Pb5Cl2Br8 (space group P4/n) was studied in DFT (PBEsol), where its lowest optical phonon at the zone centre (negative if imaginary) equals 18.09 cm⁻¹, its mean electronic relative permittivity equals 6.266 and its long-wavelength refractive index (mean over directions) equals 2.503.
InAlSe3 (space group P63/mmc) was studied in DFT (PBEsol), where its density equals 5.226 g/cm³, its mean distance to the nearest neighbour equals 2.553 Å, its lattice constant a equals 4.162 Å, its lattice constant c equals 16.05 Å and its mean distance from the Se site to its first shell of neighbours equals 2.475 Å.
Within DFT (PBEsol), natroxalate (NaCO2) is found to have a static dielectric constant of 5.7.
BeGeAs2 (space group I-42d) was studied in r2SCAN meta-GGA, where its density equals 4.850 g/cm³, its mean distance to the nearest neighbour equals 2.303 Å, its lattice constant a equals 5.404 Å, its lattice constant c equals 10.86 Å and its mean distance from the Be site to its 4 nearest neighbours equals 2.259 Å.
Within DFT (PBE), Ga2BAs3 (space group Imm2) ((010) biaxial strain, ε = -1%) is found to have a longest distance from As to its first shell of neighbours of 2.482 Å and a strain normal to the (010) plane of 0.485 %.
Na3Ag3P2 (space group Pmmm) was studied in DFT (PBEsol), where its formation energy equals 0.07 eV per atom.
Rb2TlBiCl6 (space group Fm-3m) was studied in GLLB-SC, where its theoretical band gap equals 3.14 eV.
CoFe (space group R-3m) was studied in DFT (PBE), where its density of states within about 0.2 eV of the Fermi level equals 1.087 states/eV per atom, its mean Fermi velocity equals 2.943 10⁵ m/s, its spin polarisation near the Fermi level equals -51.59 % and its largest spin moment on one atom equals 2.439 μB. In experiments on CoFe (Pm-3m), the ordered moment is 2.9 μB (for Fe).